In3Ga2AlN6 (Cm), Hg substituting for Ga (site 1 of 2), 1 in 6; DFT-PBE (remark: doubtful); net spin moment of the cell 0.481 μB; largest spin moment on one atom 0.091 μB
NbPt2 (Immm), (010) surface, 7.9 Å film; DFT-PBE (remark: doubtful: it includes the strain energy of another functional's geometry); surface energy 2.74 J/m²